Computed values

[GGA-PBEsol] NaLi2Sc3N3Cl3 [Cm], +2.4% biaxial strain in the (010) plane, other dimensions held (remark: doubtful): electron effective mass = 0.92 m₀
[r2SCAN meta-GGA] NaLaHf2O6 [I-42m], -1% biaxial strain in the (110) plane (remark: doubtful): electron effective mass = 1.15 m₀
[GGA-PBEsol] trigonal ordered W0.5Mo0.5Te2 [P-3m1], (0001) in-plane biaxial strain of -1.6%: electron effective mass = 0.43 m₀
[GGA-PBEsol] hexagonal ordered ScGa0.5Al0.5O3 [P-6m2]: electron effective mass = 0.54 m₀